Simulation summary

Formula & Symmetry & Case & Functional & Result \\
\hline
La4Au2Zn3Ag3 & Fmm2 & - & HSE06 & formation energy per atom -0.50 eV/atom \\
2H-TaSe$_2$ & P6$_3$/mmc & strained +2.25% in shear between [1-100] and [0001] & r2SCAN+D3(BJ)-ATM & N(E) within ~0.2 eV of E$_F$ 0.783 states/eV per atom; total energy per atom referenced to zero strain 0.287 meV/atom; shear stress σ$_s$ 0.180 GPa \\